{"compound": "cubic ZrOS(110)/orthorhombic Sr2Ta2O7(010)", "method": "r²SCAN+rVV10", "work of separation [J/m²]": 1.33, "shortest distance across [Å]": 2.16, "interface dipole [eV]": 1.46}
{"compound": "P63/mmc MoS2(0001) on Fm-3m CaTe(100)", "method": "r²SCAN+rVV10", "work of separation [J/m²]": 0.32, "shortest distance across [Å]": 3.49, "interface dipole [eV]": 0.15}